Within DFT-LDA, a freestanding sheet of CrCl$_{3}$ (space group P3$_{2}$12, trigonal) (2 layers thick) is found to have a net magnetization of 0.75 μB per atom.
Fe2Ni2AsP (space group R-3m) was studied in GGA-PBEsol, where its net magnetization equals 0.18 μB per atom.
Within GGA-PBEsol, a (100)-oriented surface of ZrCoH$_{3}$ (space group Cmcm, orthorhombic) (thickness t = 5.3 Å) is found to have a net magnetization of 0.11 μB per atom.
Within SCAN, Co$_{3}$NiSiGe (space group Pm, monoclinic) is found to have a net magnetization of 0.39 μB per atom.